First-principles data

aqueous oxidation of the Si-P bond of SiH2(OH)-PH2 (a cluster model of phosphorus-doped silicon) by H2O2 with HF, 3 additional explicit water molecules, 1 M preassociated etchant, stepwise oxidation
functional: PBE0-D3(BJ)/SMD//B3LYP-D4
remark: this method missed its lab check
ΔG of the reactant complex vs. separated reactants (25 °C): 13.9 kJ mol⁻¹
Gibbs free energy of the first transition state (Si-O bond formation and 2 H transfers) relative to the separated reactants at 25 °C: 45.0 kJ mol⁻¹
G_rel of the intermediate (adduct, 25 °C, separated reactants as reference): 46.2 kJ mol⁻¹
Gibbs free energy of TS2 relative to separated reactants (P–O formation, Si–P cleavage, O–O cleavage and 3 H transfers, 25 °C): 80.5 kJ mol⁻¹
ΔGPC relative to isolated reactants (T = 25 °C): -405.2 kJ mol⁻¹

the aqueous cleavage of the Si-Si bond of SiF3-Si(SiH3)(GeH3)2 (a cluster model of SiGe) by water, 3 further explicit waters, in pure water, associative path
functional: ωB97M-V/C-PCM//B3LYP-D4
remark: this method missed its lab check
ΔG of the reactant complex vs. separated reactants (25 °C): 30.5 kJ mol⁻¹
Gibbs free energy of the first transition state (Si-O bond formation and H transfer) relative to the separated reactants at 25 °C: 56.0 kJ mol⁻¹
G_rel of the intermediate (adduct, 25 °C, separated reactants as reference): 24.0 kJ mol⁻¹
ΔG‡ of TS2 for Si–Si scission with 2 H transfers at 25 °C, measured from the separated reactants: 86.2 kJ mol⁻¹
ΔGPC relative to isolated reactants (T = 25 °C): -70.5 kJ mol⁻¹

aqueous cleavage of the Si-Si bond of Si(OH)3-SiH2BH3⁻ (a cluster model of boron-doped silicon) by water, 3 additional explicit water molecules, pure water, associative mechanism
functional: PBE0-D3(BJ)/SMD//B3LYP-D4
remark: this method missed its lab check
ΔG of the reactant complex vs. separated reactants (25 °C): 3.5 kJ mol⁻¹
Gibbs free energy of the first transition state (Si-O bond formation and 2 H transfers) relative to the separated reactants at 25 °C: 103.4 kJ mol⁻¹
G_rel of the intermediate (adduct, 25 °C, separated reactants as reference): 102.2 kJ mol⁻¹
ΔG‡ measured from the separated reactants at 25 °C (TS2: Si–Si scission and H transfer): 150.2 kJ mol⁻¹
ΔGPC relative to isolated reactants (T = 25 °C): -85.2 kJ mol⁻¹

the aqueous oxidation of the Si-Si bond of SiH3-SiH3 (a cluster model of silicon) by H2O2, 1 further explicit water, etchant at 1 mol/L, one-step oxidation
functional: PBE0-D3(BJ)/SMD//B3LYP-D4
remark: this method missed its lab check
ΔG of the reactant complex vs. separated reactants (25 °C): 27.4 kJ mol⁻¹
Gibbs energy of the transition state relative to the separated reactants (2 Si-O bonds form, Si-Si breaks and O-O breaks, 25 °C): 130.7 kJ mol⁻¹
ΔGPC relative to isolated reactants (T = 25 °C): -454.5 kJ mol⁻¹

rupture of the silicon–oxygen bond of the low-k organosilicate model compound Si(CH₃)₂(OH)-OSi(OH)₃ by the H₂PO₄⁻ anion in an aqueous medium, 3 extra explicit H2O, [etchant] = 1 M, associative pathway
functional: PBE0-D3(BJ)/SMD//B3LYP-D4
remark: this method missed its lab check
ΔG of the reactant complex vs. separated reactants (25 °C): -17.9 kJ mol⁻¹
ΔG of the first intermediate (adduct) vs. separated reactants at 25 °C: 80.5 kJ mol⁻¹
relative Gibbs energy of TS2 (hydrogen transfer, 25 °C, separated reactants as zero): 88.4 kJ mol⁻¹
free energy of intermediate 2 (an adduct) with respect to the isolated reactants at 25 °C: 70.7 kJ mol⁻¹
Gibbs free energy of the third transition state (Si–O cleavage with 2 H transfers) relative to the separated reactants at 25 °C: 85.4 kJ mol⁻¹
ΔGPC relative to isolated reactants (T = 25 °C): -6.7 kJ mol⁻¹

aqueous Si-O scission with OH⁻ as the etching species (SiF₃-OSi(OH)₃ cluster for SiO₂), 4 extra explicit H2O, [etchant] = 1 M, associative pathway
functional: ωB97M-V/SMD//B3LYP-D4
remark: this method missed its lab check
ΔG of the reactant complex vs. separated reactants (25 °C): -33.2 kJ mol⁻¹
ΔG of the first intermediate (adduct) vs. separated reactants at 25 °C: -32.9 kJ mol⁻¹
Gibbs free energy of TS2 (2 H transfers) relative to the separated reactants at 25 °C: -30.2 kJ mol⁻¹
free energy of intermediate 2 (an adduct) with respect to the isolated reactants at 25 °C: -90.8 kJ mol⁻¹
relative Gibbs energy of the third transition state (Si-O bond formation, 25 °C, separated reactants = 0): -57.7 kJ mol⁻¹
relative Gibbs energy of intermediate 3 (adduct, 25 °C, separated reactants = 0): -65.6 kJ mol⁻¹

Si–O bond cleavage in the low-k organosilicate cluster model Si(CH₃)(OH)₂–OSi(OH)₃ by F⁻ with NH₄⁺ in aqueous solution, 3 extra explicit H2O, [preassociated etchant] = 1 M, associative mechanism
functional: PBE0-D3(BJ)/SMD//B3LYP-D4
remark: this method missed its lab check
ΔG of the reactant complex vs. separated reactants (25 °C): -5.3 kJ mol⁻¹
relative Gibbs energy of TS1 (Si-F formation, 25 °C, separated reactants taken as zero): 51.0 kJ mol⁻¹
G_rel of the intermediate (adduct, 25 °C, separated reactants as reference): 40.4 kJ mol⁻¹
ΔG_TS2 relative to the free reactants (Si-O breaking, T = 25 °C): 58.4 kJ mol⁻¹
ΔGPC relative to isolated reactants (T = 25 °C): 22.4 kJ mol⁻¹

the aqueous cleavage of the Si-O bond of SiH(CH3)2-OSiH3 (a cluster model of a silylated oxide or low-k film) by HF, 3 further explicit waters, etchant at 1 mol/L, associative path
functional: ωB97M-V/SMD//B3LYP-D4
remark: this method missed its lab check
ΔG of the reactant complex vs. separated reactants (25 °C): 28.8 kJ mol⁻¹
G_rel of the intermediate (adduct, 25 °C, separated reactants as reference): 81.9 kJ mol⁻¹
ΔG(TS2, Si–O cleavage + 2 H transfers) vs. separated reactants at 25 °C: 85.9 kJ mol⁻¹
ΔGPC relative to isolated reactants (T = 25 °C): 20.6 kJ mol⁻¹

Si–C bond cleavage in the low-k organosilicate cluster model Si(OH)F₂–CH₃ by F⁻ with NH₄⁺ in aqueous solution, 3 extra explicit H2O, [preassociated etchant] = 1 M, associative mechanism
functional: r2SCAN-D4/SMD//B3LYP-D4
remark: this method missed its lab check
ΔG of the reactant complex vs. separated reactants (25 °C): 9.8 kJ mol⁻¹
relative Gibbs energy of TS1 (Si-F formation, 25 °C, separated reactants taken as zero): 28.0 kJ mol⁻¹
ΔG of the first intermediate (adduct) vs. separated reactants at 25 °C: 9.6 kJ mol⁻¹
G(TS2) − G(separated reactants) at 25 °C (TS2: Si–O formation + 2 H transfers): 115.8 kJ mol⁻¹
free energy of intermediate 2 (an adduct) with respect to the isolated reactants at 25 °C: 104.0 kJ mol⁻¹
TS3 Gibbs energy vs. free reactants (2 H transfers, 25 °C): 114.5 kJ mol⁻¹

aqueous oxidation of the Ge-Ge bond of Ge(OGeH3)2(GeH3)-GeH3 (a cluster model of germanium under its native oxide) by HO2⁻, with 3 extra water molecules treated explicitly, 1 mol L⁻¹ etchant, oxidation via a multistep mechanism
functional: PBE0-D3(BJ)/SMD//B3LYP-D4
remark: this method missed its lab check
ΔG of the reactant complex vs. separated reactants (25 °C): 21.2 kJ mol⁻¹
G_rel of the intermediate (adduct, 25 °C, separated reactants as reference): 21.2 kJ mol⁻¹
G_rel of TS2 (Ge–O formation, Ge–Ge and O–O scission, 25 °C, zero at isolated reactants): 62.6 kJ mol⁻¹
ΔGPC relative to isolated reactants (T = 25 °C): -350.2 kJ mol⁻¹

the aqueous cleavage of the Nb-N bond of NbO(OH)2-NHNbO(OH)2 (a cluster model of the oxidised surface of a nitride of Nb) by acid hydrolysis with H3O⁺, 3 further explicit waters, etchant at 1 mol/L, hydrolysis
functional: ωB97M-V/SMD//B3LYP-D4
remark: this method missed its lab check; includes the metal's uptake of water; the metal may hold too few waters; forms with a further bridge, which can be much lower, were left out
ΔG of the reactant complex vs. separated reactants (25 °C): -79.8 kJ mol⁻¹
ΔG(separated reactants → TS) at 25 °C for Nb–N rupture: -55.4 kJ mol⁻¹
ΔGPC relative to isolated reactants (T = 25 °C): -128.2 kJ mol⁻¹

the aqueous cleavage of the Si-Ge bond of SiH2(OH)-GeH3 (a cluster model of SiGe) by HF with H3O⁺, 3 further explicit waters, etchant at 1 mol/L, its parts already together, associative path
functional: ωB97M-V/SMD//B3LYP-D4
remark: this method missed its lab check
ΔG of the reactant complex vs. separated reactants (25 °C): 26.8 kJ mol⁻¹
Gibbs free energy of the first transition state (Si-F bond formation and H transfer) relative to the separated reactants at 25 °C: 67.5 kJ mol⁻¹
G_rel of the intermediate (adduct, 25 °C, separated reactants as reference): 65.2 kJ mol⁻¹
ΔG(TS2, Si–Ge cleavage + 2 H transfers) vs. separated reactants at 25 °C: 83.8 kJ mol⁻¹
ΔGPC relative to isolated reactants (T = 25 °C): -91.0 kJ mol⁻¹

cleavage of the Si-C bond in SiF₃-CH₂NH₂ by aqueous OH⁻, a cluster model for as-deposited and plasma-treated low-k dielectrics, 3 extra explicit H2O, [etchant] = 1 M, associative pathway
functional: DLPNO-CCSD(T)/CBS//B3LYP-D4 plus ωB97M-V/SMD solvation
remark: this method missed its lab check
ΔG of the reactant complex vs. separated reactants (25 °C): 32.6 kJ mol⁻¹
Gibbs free energy of the first transition state (Si-O bond formation and H transfer) relative to the separated reactants at 25 °C: 43.7 kJ mol⁻¹
ΔG of the first intermediate (adduct) vs. separated reactants at 25 °C: -62.0 kJ mol⁻¹
free energy of the second transition state (Si–O bond formation and hydrogen transfer) with respect to the isolated reactants at 25 °C: -11.5 kJ mol⁻¹
free energy of intermediate 2 (an adduct) with respect to the isolated reactants at 25 °C: -47.2 kJ mol⁻¹
Gibbs energy of the third transition state relative to the separated reactants (Si-C breaking and H transfer, 25 °C): 52.3 kJ mol⁻¹

aqueous cleavage of the Ge-Ge bond of Ge(GeH₃)₂(OH)-GeH₃ (a cluster model of germanium) by HF with H₃O⁺, 3 extra explicit H2O, [preassociated etchant] = 1 M, associative mechanism
functional: PBE0-D3(BJ)/SMD//B3LYP-D4
remark: this method missed its lab check
ΔG of the reactant complex vs. separated reactants (25 °C): 2.6 kJ mol⁻¹
ΔG of the first intermediate (adduct) vs. separated reactants at 25 °C: 9.9 kJ mol⁻¹
G(TS2) − G(separated reactants) for the Ge–Ge bond-breaking step at 25 °C: 150.4 kJ mol⁻¹
ΔG of the second intermediate vs. separated reactants (bond broken, new group bound to the center, 25 °C): 139.2 kJ mol⁻¹
TS3 Gibbs energy vs. free reactants (2 H transfers, 25 °C): 140.6 kJ mol⁻¹
ΔGPC relative to isolated reactants (T = 25 °C): 13.2 kJ mol⁻¹

Ge-Si bond breaking by H2O, with assistance from NH₃, in the water-solvated Ge(SiH₃)₂(OH)-SiH₃ cluster model of SiGe, 3 extra explicit H2O, [etchant] = 1 M, associative pathway
functional: ωB97M-V/SMD//B3LYP-D4
remark: this method missed its lab check
ΔG of the reactant complex vs. separated reactants (25 °C): 17.5 kJ mol⁻¹
ΔG of the first intermediate (adduct) vs. separated reactants at 25 °C: 49.9 kJ mol⁻¹
ΔG of the second intermediate vs. separated reactants (bond broken, new group bound to the center, 25 °C): 119.9 kJ mol⁻¹
relative Gibbs energy of the third transition state (hydrogen transfer, 25 °C, separated reactants = 0): 126.1 kJ mol⁻¹
ΔGPC relative to isolated reactants (T = 25 °C): 3.6 kJ mol⁻¹

aqueous-phase reaction in which the HO₂⁻ anion oxidizes the Si-H bond of a SiH(SiH₃)₂-H cluster used to model silicon, with 6 extra water molecules treated explicitly, 1 mol L⁻¹ etchant, oxidation via a multistep mechanism
functional: r2SCAN-D4/SMD//B3LYP-D4
remark: this method missed its lab check
ΔG of the reactant complex vs. separated reactants (25 °C): 23.4 kJ mol⁻¹
relative Gibbs energy of TS1 (Si-O formation, 25 °C, separated reactants taken as zero): 40.7 kJ mol⁻¹
G_rel of the intermediate (adduct, 25 °C, separated reactants as reference): 27.2 kJ mol⁻¹
ΔG(TS2) vs. separated reactants (H–O forming, Si–H and O–O breaking, 25 °C): 46.8 kJ mol⁻¹
ΔGPC relative to isolated reactants (T = 25 °C): -404.4 kJ mol⁻¹

cleavage of the Si–C bond of Si(OSiH₃)₂(OH)–CH₃, a molecular model of a low-κ organosilicate dielectric, by a pair of HF molecules in water, 3 extra explicit H2O, [preassociated etchant] = 1 M, associative mechanism
functional: LC-ωPBE-D3(BJ)/SMD//B3LYP-D4
remark: this method missed its lab check
ΔG of the reactant complex vs. separated reactants (25 °C): 30.7 kJ mol⁻¹
Gibbs free energy of the first transition state (Si-F bond formation and H transfer) relative to the separated reactants at 25 °C: 80.7 kJ mol⁻¹
G_rel of the intermediate (adduct, 25 °C, separated reactants as reference): 62.0 kJ mol⁻¹
ΔG(25 °C) for separated reactants → TS2 (2 H transfers accompanying Si–C cleavage): 177.4 kJ mol⁻¹
ΔGPC relative to isolated reactants (T = 25 °C): -71.0 kJ mol⁻¹

aqueous cleavage of the Si-Sb bond of SiF3-SbH2 (a cluster model of antimony-doped silicon) by HF, 3 extra explicit H2O, [etchant] = 1 M, associative pathway
functional: DLPNO-CCSD(T)/CBS//B3LYP-D4 plus ωB97M-V/SMD solvation
remark: this method missed its lab check
ΔG of the reactant complex vs. separated reactants (25 °C): 36.5 kJ mol⁻¹
Gibbs free energy of the first transition state (Si-F bond formation and H transfer) relative to the separated reactants at 25 °C: 44.0 kJ mol⁻¹
ΔG of the first intermediate (adduct) vs. separated reactants at 25 °C: 17.1 kJ mol⁻¹
free energy of the second transition state (formation of the Si–O bond) relative to the isolated reactants at 25 °C: 59.9 kJ mol⁻¹
free energy of intermediate 2 (an adduct) with respect to the isolated reactants at 25 °C: 52.5 kJ mol⁻¹
Gibbs free energy of the third transition state (Si–Sb cleavage with 2 H transfers) relative to the separated reactants at 25 °C: 76.5 kJ mol⁻¹

SiF₃–OSi(OH)₃ + H2O (aqueous Si–O cleavage, SiO₂ cluster model), in water alone, 1 additional explicit solvent water, associative mechanism
functional: DLPNO-CCSD(T)/CBS//B3LYP-D4 plus ωB97M-V/SMD solvation
remark: this method missed its lab check
ΔG of the reactant complex vs. separated reactants (25 °C): 11.0 kJ mol⁻¹
relative Gibbs energy of TS1 (Si-O formation, 25 °C, separated reactants taken as zero): 28.3 kJ mol⁻¹
ΔG of the first intermediate (adduct) vs. separated reactants at 25 °C: 24.1 kJ mol⁻¹
relative Gibbs energy of TS2 (hydrogen transfer, 25 °C, separated reactants as zero): 41.5 kJ mol⁻¹
free energy of intermediate 2 (an adduct) with respect to the isolated reactants at 25 °C: 39.4 kJ mol⁻¹
relative Gibbs energy of intermediate 3 (adduct, 25 °C, separated reactants = 0): 41.2 kJ mol⁻¹

the aqueous cleavage of the Si-Ge bond of Si(OH)3-Ge(GeH3)3 (a cluster model of SiGe) by HF, 3 further explicit waters, etchant at 1 mol/L, associative path
functional: ωB97M-V/C-PCM//B3LYP-D4
remark: this method missed its lab check
ΔG of the reactant complex vs. separated reactants (25 °C): 20.8 kJ mol⁻¹
Gibbs free energy of the first transition state (Si-F bond formation and 2 H transfers) relative to the separated reactants at 25 °C: 64.6 kJ mol⁻¹
ΔG of the first intermediate (adduct) vs. separated reactants at 25 °C: 50.1 kJ mol⁻¹
ΔG_TS2 relative to the free reactants (Si-Ge breaking, T = 25 °C): 51.6 kJ mol⁻¹
ΔG of the second intermediate vs. separated reactants (bond broken, new group bound to the center, 25 °C): 34.2 kJ mol⁻¹
relative Gibbs energy of the third transition state (hydrogen transfer, 25 °C, separated reactants = 0): 27.6 kJ mol⁻¹

aqueous Sn-O scission with HF₂⁻ as the etching species (Sn(OH)F₂-OSn(OH)₃ cluster for SnO₂), with 3 extra explicit water molecules and 1 M etchant, route where the new group first attaches to the metal
functional: ωB97M-V/C-PCM//B3LYP-D4
remark: this method missed its lab check; includes the metal's uptake of water; the metal may hold too few waters; forms with a further bridge, which can be much lower, were left out
ΔG of the reactant complex vs. separated reactants (25 °C): -159.5 kJ mol⁻¹
Gibbs free energy of the first transition state (Sn-F bond formation and H transfer) relative to the separated reactants at 25 °C: -128.4 kJ mol⁻¹
free energy of intermediate 1 (bond not yet cleaved, new ligand other than water bound to the metal) at 25 °C with respect to the separated reactants: -197.8 kJ mol⁻¹
Gibbs energy of the second transition state relative to the separated reactants (Sn-F forms, Sn-O breaks and H transfer, 25 °C): -134.7 kJ/mol
relative free energy of the bond-intact second intermediate bearing a new non-aqua ligand on the metal (25 °C, sum of isolated reactants set to zero): -217.7 kJ mol⁻¹
Gibbs energy of the third transition state relative to the separated reactants (Sn-O forms and Sn-O breaks, 25 °C): -139.7 kJ/mol

Si(GeH₃)(SiH₃)(OH)–GeH₃ + H2O (aqueous Si–Ge cleavage, SiGe cluster model), 3 additional explicit water molecules, pure water, direct pathway without an adduct
functional: PBE0-D3(BJ)/SMD//B3LYP-D4
remark: this method missed its lab check
ΔG of the reactant complex vs. separated reactants (25 °C): 8.5 kJ mol⁻¹
Gibbs energy of the first transition state relative to the separated reactants (Si-O forms, Si-Ge breaks and 2 H transfers, 25 °C): 83.7 kJ/mol
ΔG of the intermediate vs. separated reactants (bond broken, new group bound to the center, 25 °C): 71.3 kJ mol⁻¹
Gibbs free energy of TS2 (2 H transfers) relative to the separated reactants at 25 °C: 70.4 kJ mol⁻¹
ΔGPC relative to isolated reactants (T = 25 °C): -45.3 kJ mol⁻¹

H₃O⁺-mediated hydrolytic rupture of the Mo–N bond of the oxidized molybdenum nitride surface model MoO₂(OH)-NHMoO₂OH in aqueous acid, hydrolysis in 1 M etchant with 3 extra explicit solvent waters
functional: ωB97M-V/C-PCM//B3LYP-D4
remark: this method missed its lab check; includes the metal's uptake of water; the metal may hold too few waters; forms with a further bridge, which can be much lower, were left out
ΔG of the reactant complex vs. separated reactants (25 °C): -38.6 kJ mol⁻¹
ΔG(separated reactants → TS) at 25 °C for Mo–N rupture: -1.3 kJ mol⁻¹
ΔGPC relative to isolated reactants (T = 25 °C): -53.5 kJ mol⁻¹

the aqueous cleavage of the Si-H bond of Si(SiH3)F2-H (a cluster model of silicon) by OH⁻ with N(CH3)4⁺, 3 further explicit waters, etchant at 1 mol/L, its parts already together, associative path
functional: PBE0-D3(BJ)/SMD//B3LYP-D4
remark: this method missed its lab check
ΔG of the reactant complex vs. separated reactants (25 °C): 26.5 kJ mol⁻¹
ΔG of the first intermediate (adduct) vs. separated reactants at 25 °C: -56.1 kJ mol⁻¹
ΔG of the second intermediate vs. separated reactants (bond broken, new group bound to the center, 25 °C): 0.0 kJ mol⁻¹
ΔGPC relative to isolated reactants (T = 25 °C): -132.6 kJ mol⁻¹